DFT results

## SrIr2O5 (Pbcm)
r2SCAN+rVV10 results
enthalpy of formation: -1.51 eV/atom

## Cs4NaPbNS3 (C2/m)
r2SCAN results
enthalpy of formation: -0.92 eV/atom

## Sn3O5Te (P2/m)
r2SCAN+rVV10 results
enthalpy of formation: -1.62 eV/atom

## Hf2Ga2N (Pmmn)
r2SCAN results
enthalpy of formation: -0.85 eV/atom

## CaZn2CoTe4 (Pmn21)
r2SCAN results
enthalpy of formation: -0.73 eV/atom

## Bi2WTe5 (P-1)
r2SCAN+rVV10 results
enthalpy of formation: -0.17 eV/atom

## LiMnMoO4F (C2/c)
r2SCAN results
enthalpy of formation: -2.33 eV/atom

## Y3Rh2Sb3 (Cmcm)
r2SCAN results
enthalpy of formation: -1.08 eV/atom

## RbKBa5MgFe4W2O19 (P63mc)
r2SCAN results
enthalpy of formation: -2.49 eV/atom

## AuAl5Si4 (I4/mmm)
r2SCAN results
enthalpy of formation: 0.21 eV/atom

## Sn3Si (P-1)
r2SCAN results
enthalpy of formation: 0.07 eV/atom

## GaNb3N6 (Pnma)
r2SCAN results
enthalpy of formation: -0.82 eV/atom

## Ta5Re2Os8Al5 (P4/mmm)
r2SCAN results
enthalpy of formation: -0.55 eV/atom

## AgInS2 (Fd-3m)
r2SCAN results
enthalpy of formation: -0.53 eV/atom

## Ti2MoN4 (Pnma)
r2SCAN results
enthalpy of formation: -1.33 eV/atom

## Ta4Ru5 (P-1), spin-restricted
r2SCAN results
enthalpy of formation: -0.40 eV/atom